Simulation summary

Compound; Space group; System; Method; Remark; Result
BaTa2As2O11; R-3m; -; r2SCAN meta-GGA; doubtful: two programs disagree under PBEsol; shortest bond length from O to its first coordination sphere 1.650 Å
thortveitite (Sc2Si2O7); C2/m; -; r2SCAN meta-GGA; -; "shortest bond length from O to its first coordination sphere 1.610 Å; maximum first-shell bond length around oxygen 1.632 Å"
BiO2; C2/c; -; r2SCAN meta-GGA; -; "shortest bond length from O to its first coordination sphere 2.090 Å; maximum first-shell bond length around oxygen 2.312 Å"
Bi2WO6; Aea2; -2.25% uniaxial strain along [010], other dimensions held; r2SCAN meta-GGA; doubtful: two programs disagree under PBEsol; shortest bond length from O to its first coordination sphere 1.793 Å
Sc4TiO8; C2/m; -; r2SCAN meta-GGA; -; "shortest bond length from O to its first coordination sphere 1.977 Å; maximum first-shell bond length around oxygen 2.386 Å"
AgTaO3; C2/m; -; r2SCAN meta-GGA; -; "shortest bond length from O to its first coordination sphere 1.810 Å; maximum first-shell bond length around oxygen 2.262 Å"
monoclinic Ba2BiTaO6; -; -; r2SCAN meta-GGA; -; "shortest bond length from O to its first coordination sphere 1.996 Å; maximum first-shell bond length around oxygen 1.996 Å"
MgSiO3; C2/m; -; r2SCAN meta-GGA; -; "shortest bond length from O to its first coordination sphere 1.590 Å; maximum first-shell bond length around oxygen 1.699 Å"
Zn5NiO6; C2/m; -; HSE06 hybrid DFT; -; "shortest bond length from O to its first coordination sphere 2.105 Å; maximum first-shell bond length around oxygen 2.155 Å"
MoO2I2; C2/c; at 4 GPa; r2SCAN+rVV10; doubtful: two programs disagree under rVV10; shortest bond length from O to its first coordination sphere 1.734 Å
BiGaO3; Cm; -; r2SCAN meta-GGA; -; "shortest bond length from O to its first coordination sphere 1.825 Å; maximum first-shell bond length around oxygen 1.985 Å"
Sr2ZnO2Br2; C2/m; -; r2SCAN meta-GGA; -; "shortest bond length from O to its first coordination sphere 1.791 Å; maximum first-shell bond length around oxygen 1.791 Å"